As measured, TaN (phase not stated) has a work function of 4.3 eV (film, approximate, gate metal). When a (101̄2) slab of tantalum mononitride [P6₃/mmc] is calculated with r²SCAN, the work function is 4.0 eV.

When a (101̄1) slab of Li₃LaPt₂ [P6/mmm] is calculated with r²SCAN, the work function is 2.6 eV.

When the (310) surface of Zr3Ge2 [P4/mbm] is calculated with r2SCAN+rVV10, the work function is 3.9 eV.

We ran r²SCAN on a (210) slab of NdPt₂Zn₉ [I4₁/amd] and found that its work function is 4.1 eV.

When a (0001) slab of Sc₃V₂Si₃ [P6₃/mcm] is calculated with r²SCAN, the work function is 3.5 eV.

We ran r²SCAN on a (113) slab of W₃NiB₃ [Cmcm] (NSP calculation) and found that its work function is 5.0 eV.

When a (112̄2) slab of ScHf [P6̄m2] is calculated with GGA-PBEsol, the work function is 3.5 eV.

When a (100) slab of La₄Ir₆O₁₉ [I23] is calculated with r²SCAN, the work function is 5.0 eV.

When the (111) surface of YAg [Pm-3m] is calculated with r²SCAN, the work function is 3.0 eV.

When the (0001) surface of AgSb2Te4 [R-3m] is calculated with r2SCAN+D4, the work function is 4.9 eV.

When a (0001) slab of GdSiBr [P3̄m1] is calculated with r2SCAN+rVV10, the work function is 4.4 eV.

When a (112) slab of Pd₃Cd [I4/mmm] is calculated with r²SCAN, the work function is 4.8 eV.

We ran r²SCAN on a (101) slab of CoIr₄ [I4/m] and found that its work function is 4.9 eV.

When a (110) slab of Fe₃Ir [Fm3̄m] is calculated with r²SCAN, the work function is 4.9 eV.

We ran r²SCAN on a (112̄0) slab of MnCo₃Ge₂ [P3̄m1] and found that its work function is 4.6 eV.

When the (11-20) surface of Ti3PtN [R-3c] is calculated with r²SCAN, the work function is 2.8 eV.

When a (110) slab of Ba₇In₃O₂ [Cmmm] is calculated with r²SCAN, the work function is 2.1 eV.

When a (101̄1) slab of Ti₂Ni₃Si [P6₃/mmc] is calculated with r²SCAN, the work function is 3.8 eV.

When La (α, hexagonal, P63/mmc) is measured, the work function is 3.5 eV. We ran r²SCAN on the (001) surface of La [Im-3m] and found that its work function is 2.6 eV.

When the (100) surface of Pd8Ge [I4/mmm] is calculated with RPBE, the work function is 4.7 eV.

We ran vdW-DF-cx on a (0001) slab of palladium(II) sulfide [R3̄m] and found that its work function is 5.7 eV.

We ran r²SCAN on a (021) slab of GdNiGa₂ [Cmcm] and found that its work function is 3.5 eV.

We ran r²SCAN on a (111) slab of Ti₂Be₂Ga [P4/mbm] and found that its work function is 4.2 eV.

We ran r²SCAN on the (11-20) surface of ThSi2 [P6/mmm] and found that its work function is 3.7 eV.